Formula	Space group	Theory	Result
Ba3In2P4	C2/c	r2SCAN+rVV10	C44 20.5 GPa; C55 22.6 GPa; C66 25.1 GPa; C15 -4.2 GPa; C25 2.1 GPa; C35 9.1 GPa
Zr2Ni6Ge	P-3m1	r2SCAN	unsigned quadrupole coupling constant (QCC) of Ni 9.87 MHz; highest NQR transition frequency for Ni 5.38 MHz; principal component of the electric field gradient at the germanium site -5.57 ×10²¹ V/m²; germanium electric field gradient (EFG) asymmetry parameter 0.00; unsigned quadrupole coupling constant (QCC) of Ge 26.4 MHz; highest NQR transition frequency for Ge 4.40 MHz
TiTaSbO6	P-1	r2SCAN shifted to the HSE06 gap	static index of refraction (electronic only) 2.29; high-frequency dielectric constant ε∞ 5.24; real part of the complex refractive index at 589 nm 2.38; birefringence Δn at long wavelengths 0.103; Δn(589 nm) 0.125; νd 20
Nb2AlC MAX phase	-	r2SCAN	real part of the dielectric function at 633 nm 3.6; imaginary part of the dielectric function at 633 nm 17